Calculated properties

* reaction in which HF2⁻ cleaves the B–O bond of the borosilicate glass model fragment BF2-OSi(OH)3 in an aqueous medium, associative attack at 1 molar etchant, with 3 more water molecules included explicitly: ωB97M-V/SMD//B3LYP-D4 (remark: this method missed its lab check; no saddle was found, so a constrained structure stands in for it) G(TS1) − G(separated reactants) for B–F bond formation with H transfer at 25 °C 6.2 kJ mol⁻¹, Gibbs free energy ΔG at 25 °C of the second transition state, involving cleavage of the B–O bond and 2 hydrogen transfers, referenced to infinitely separated reactants 42.1 kJ mol⁻¹
* the aqueous cleavage of the Si-O bond of Si(NHSiH3)(OSiH3)(OH)-OSiH3 (a cluster model of silicon oxynitride) by water, 3 further explicit waters, in pure water, associative path: LC-ωPBE-D3(BJ)/SMD//B3LYP-D4 (remark: this method missed its lab check; in ωB97M-V/SMD it lies below a neighboring minimum, so is no barrier from that side) first transition-state free energy referenced to the reactants at infinite separation (silicon–oxygen bond formation, 25 °C) 48.5 kJ mol⁻¹, ΔG(separated reactants → TS2) at 25 °C (H transfer) 75.3 kJ mol⁻¹, G_rel of the 3rd TS (H transfer, T = 25 °C, zero at separated reactants) 77.0 kJ mol⁻¹, ΔG‡ of TS4 (Si–O bond scission) measured from the separated reactants at 25 °C 76.1 kJ mol⁻¹
* hydrolysis of the Si–H bond of the silicon cluster model Si(SiH3)3-H in water, extra explicit H2O: 3, medium: pure water, mechanism: associative: LC-ωPBE-D3(BJ)/SMD//B3LYP-D4 (remark: this method missed its lab check; in ωB97M-V/SMD it lies below a neighboring minimum, so is no barrier from that side) Gibbs energy change at 25 °C on going from the separated reactants to transition state 1 (Si-O formation accompanied by 2 H transfers) 126.4 kJ mol⁻¹
* the aqueous cleavage of the Ge-Ge bond of GeH2(GeH3)-GeH3 (a cluster model of germanium) by NH3, 3 further explicit waters, etchant at 1 mol/L, direct path with no adduct: PBE0-D3(BJ)/SMD//B3LYP-D4 (remark: this method missed its lab check; no saddle was found, so a constrained structure stands in for it; in ωB97M-V/SMD it lies below a neighboring minimum, so is no barrier from that side) Gibbs free energy of the first transition state (Ge-N bond formation and Ge-Ge bond cleavage) relative to the separated reactants at 25 °C 138.2 kJ mol⁻¹